According to DFT-PBEsol, CsSbCl6 in R-3 (+1.2% biaxial strain in the (0001) plane) has a volume of 30.8 Å³ per atom.
At the HSE06+BSE level, N in P63/mmc (+1.5% uniaxial strain along [11-20]) shows a binding energy of the lowest direct exciton of 6.227 eV, an energy of the lowest bright exciton of 7.436 eV and a refractive index at 589 nm with excitons of 1.390. When unstrained N2 (solid) is measured, the refractive index is 1.22 (at 488 nm, 60 K).
According to SevenNet-0 (machine-learned potential), CoSbTe in P213 has a Poisson's ratio (Hill average) of 0.356, a longitudinal speed of sound in a polycrystal of 4.130 km/s, a transverse speed of sound in a polycrystal of 1.952 km/s and an elastic Debye temperature of 238.6 K.
At the DFT-r2SCAN level, InCu2 in C2/c (+2.4% biaxial strain in the (010) plane) shows a volume of 15.1 Å³ per atom.
At the WC level, Sn2CdPb3Te6 in Amm2 shows a volume of 31.8 Å³ per atom.
At the DFT-r2SCAN level, ordered Mg0.4Hg0.6S0.8Se0.2 in R3m shows a formation energy of -0.78 eV per atom.
At the optPBE-vdW level, CaAs2O6 in C2/m shows a volume of 15.0 Å³ per atom.
At the r2SCAN+D3(BJ) level, MgPb2I6 in C2/m (+3% uniaxial strain along [010]) shows an energy relative to the unstrained cell of 2.744 meV/atom and a uniaxial stress, positive in tension of 0.688 GPa.
At the HISS level, Si5C3Ge2 in I-4m2 shows a volume of 13.7 Å³ per atom.
At the DFT-PBEsol level, AuPd2Sc in P4/mmm shows a phonon-limited resistivity at 300 K of 13.5 μΩ cm.
According to DFT-PBEsol, Fe5ZrO3 in P31m has a lowest optical phonon at the zone centre (negative if imaginary) of -106.3 cm⁻¹.
At the DFT-HSE06 level, Al4NP2As in P-4m2 (on the lattice of Ga4NP2As) shows a calculated band gap of 1.61 eV.
At the r2SCAN+SOC level, ZnCd2BeTe4 in R3m shows an electron effective mass of 0.12 electron masses.
At the mBEEF level, Sc2Se3 in P-3m1 (remark: doubtful: it includes the strain energy of another functional's geometry) shows a formation energy of -1.79 eV per atom.
According to DFT-PBEsol, W2Ca3O9 in R-3m (remark: without LO-TO splitting) has a highest zone-center phonon of 922 cm⁻¹.
According to DFT-PBEsol, SrBaAsI in R3m has a formation energy of -1.54 eV per atom.